Computed values

According to DFT-r2SCAN, Si on Hf's site next to a vacancy of Zr in HfZrO4 (Pc) (polar orthorhombic phase, Hf and Zr in alternate (001) planes, charge -4, C1 symmetry, local vibrational mode: the 3rd highest of 4, mostly of atoms other than the defect's Si) has a mode KE fraction on one nearby O of 0.33, a fractional contribution to the kinetic energy of the mode from one oxygen atom located 1.67 Å from the defect silicon of 0.23, a fractional contribution to the kinetic energy of the mode from one oxygen atom located 1.68 Å from the defect silicon of 0.10, a fractional contribution of the defect's silicon atom to the kinetic energy of the mode of 0.08 and a fractional contribution to the kinetic energy of the mode from one oxygen atom located 1.58 Å from the defect silicon of 0.03.